Simulation summary

chalcopyrite-type BeSiP2 by r2SCAN → Frohlich coupling (hole) 0.15, Frohlich coupling (electron) 0.12
Bi2TeO6 (Cmce), p-type carriers by r2SCAN+SOC → Seebeck coefficient at 300 K (doping 1e+18 per cm³) 709 μV/K, Seebeck coefficient at 300 K (doping 1e+19 per cm³) 511 μV/K, Seebeck coefficient at 300 K (doping 1e+20 per cm³) 312 μV/K, Seebeck coefficient at 300 K (doping 1e+21 per cm³) 118 μV/K
Dy2CdGe2 (P4/mbm), n-type conduction by HSE06 → Seebeck coefficient at 600 K (doping 1e+18 per cm³) 1 μV/K, Seebeck coefficient at 600 K (doping 1e+19 per cm³) 1 μV/K, Seebeck coefficient at 600 K (doping 1e+20 per cm³) 1 μV/K, Seebeck coefficient at 600 K (doping 1e+21 per cm³) 3 μV/K
SrGa4O7 (Pmn2_1), for T = 300 K by r2SCAN → lattice thermal conductivity (a) 1.1 W/(m K), lattice thermal conductivity (b) 1.1 W/(m K), lattice thermal conductivity (c) 1.3 W/(m K)